Computed values

According to LAK on r2SCAN geometries, the nearest metal to an H on metal at an O vacancy holding two H (charge 0) in amorphous InGaZnO_x (In/Ga/Zn molar ratio 1/3/2) (remark: such values missed their lab check; a learned potential made the glass; some sites aren't minima in HSE06; some sites include a lasting rearrangement of the glass) has an average absolute value of e²qQ/h (C_Q) for ⁷¹Ga at 10 such sites occupied by gallium of 18.6 MHz, a smallest magnitude of the ⁷¹Ga quadrupole coupling constant C_Q over 10 sites where the metal is Ga of 8.1 MHz, a highest gallium-71 quadrupolar coupling magnitude C_Q across 10 sites where the atom is gallium of 28.3 MHz and a standard deviation (1σ) of the magnitude of the ⁷¹Ga quadrupolar coupling constant C_Q over 10 sites where that atom is Ga of 7.2 MHz. At the LAK on r2SCAN geometries level, a metal with a share of the trapped electrons at interstitial H (charge -1; with two electrons trapped on metals) in amorphous indium-gallium oxide (3:1 In:Ga) (remark: such values missed their lab check; a learned potential made the glass; some sites may ionize in a larger cell; some sites aren't minima in HSE06; some sites include a lasting rearrangement of the glass; most sites are probably less stable than at charge +1) shows an average absolute value of e²qQ/h (C_Q) for ⁷¹Ga at 8 such sites occupied by gallium of 17.1 MHz, a smallest magnitude of the ⁷¹Ga quadrupole coupling constant C_Q over 8 sites where the metal is Ga of 14.0 MHz, a highest gallium-71 quadrupolar coupling magnitude C_Q across 8 sites where the atom is gallium of 22.5 MHz and a standard deviation (1σ) of the magnitude of the ⁷¹Ga quadrupolar coupling constant C_Q over 8 sites where that atom is Ga of 3.2 MHz. According to DFT-r2SCAN, the nearest metal to an H on metal at an O vacancy holding one H (charge -1; with two electrons trapped on metals) in amorphous In-Ga-Zn oxide (In:Ga:Zn = 1:3:6) (remark: such values missed their lab check; a learned potential made the glass; most sites may ionize in a larger cell; most sites are probably less stable than at charge +1) has an average absolute value of e²qQ/h (C_Q) for ⁷¹Ga at 11 such sites occupied by gallium of 21.0 MHz, a smallest magnitude of the ⁷¹Ga quadrupole coupling constant C_Q over 11 sites where the metal is Ga of 10.7 MHz, a highest gallium-71 quadrupolar coupling magnitude C_Q across 11 sites where the atom is gallium of 29.1 MHz and a standard deviation (1σ) of the magnitude of the ⁷¹Ga quadrupolar coupling constant C_Q over 11 sites where that atom is Ga of 6.4 MHz. According to LAK on r2SCAN geometries, the nearest metal to an H on metal at an O vacancy holding two H (charge 0) in amorphous Ga-Zn oxide (Ga:Zn = 1:2) (remark: such values missed their lab check; a learned potential made the glass; some sites include a lasting rearrangement of the glass) has a highest gallium-71 quadrupolar coupling magnitude C_Q across 7 sites where the atom is gallium of 20.6 MHz and a standard deviation (1σ) of the magnitude of the ⁷¹Ga quadrupolar coupling constant C_Q over 7 sites where that atom is Ga of 3.8 MHz. At the LAK on r2SCAN geometries level, a metal with a share of the trapped electrons at interstitial H (charge -1; with two electrons trapped on metals) in amorphous indium-gallium oxide (2:1 In:Ga) (remark: such values missed their lab check; a learned potential made the glass; most sites may ionize in a larger cell; some sites aren't minima in HSE06; most sites include a lasting rearrangement of the glass; most sites are probably less stable than at charge +1) shows an average absolute value of e²qQ/h (C_Q) for ⁷¹Ga at 10 such sites occupied by gallium of 18.4 MHz, a smallest magnitude of the ⁷¹Ga quadrupole coupling constant C_Q over 10 sites where the metal is Ga of 6.5 MHz, a highest gallium-71 quadrupolar coupling magnitude C_Q across 10 sites where the atom is gallium of 32.6 MHz and a standard deviation (1σ) of the magnitude of the ⁷¹Ga quadrupolar coupling constant C_Q over 10 sites where that atom is Ga of 8.8 MHz. At the DFT-r2SCAN level, the metal atom (of those within 4 Å) whose 1s level changes most at interstitial H (charge +1) in amorphous Ga-Zn oxide (Ga:Zn = 5:1) (remark: such values missed their lab check; a learned potential made the glass; some sites include a lasting rearrangement of the glass) shows a mean absolute value of the quadrupole coupling C_Q of ⁷¹Ga at the 5 sites bonded to 5 O atoms of 17.5 MHz. At the DFT-r2SCAN level, the nearest metal to an H on metal at an O vacancy holding two H (charge +2) in amorphous In-Ga-Zn oxide (In:Ga:Zn = 2:3:1) (remark: such values missed their lab check; a learned potential made the glass; some sites include a lasting rearrangement of the glass) shows an average absolute value of e²qQ/h (C_Q) for ⁷¹Ga at 8 such sites occupied by gallium of 17.2 MHz, a smallest magnitude of the ⁷¹Ga quadrupole coupling constant C_Q over 8 sites where the metal is Ga of 6.9 MHz, a highest gallium-71 quadrupolar coupling magnitude C_Q across 8 sites where the atom is gallium of 27.6 MHz and a standard deviation (1σ) of the magnitude of the ⁷¹Ga quadrupolar coupling constant C_Q over 8 sites where that atom is Ga of 7.3 MHz.